rhombohedral Ir₃MnLa₂(101̄1) (R3̄m), top layer half a layer of Ir, then La
functional: r2SCAN
average surface stress (fxx + fyy)/2 (positive in tension): 2.7 N/m

rhombohedral Al₇Cu₂Ca₃(0001) (R3̄m), top layer half a layer of Al, then Ca
functional: r2SCAN
average surface stress (fxx + fyy)/2 (positive in tension): 1.7 N/m

SrSnF4 (P4/nmm), (001) surface, ending in Sn over 2 F
functional: r2SCAN+rVV10
average surface stress (fxx + fyy)/2 (positive in tension): 0.0 N/m

orthorhombic Zr₂Sb₂S₇(010) (Imm2), top layer S, then Sb and 2 S
functional: r2SCAN+rVV10
average surface stress (fxx + fyy)/2 (positive in tension): 0.8 N/m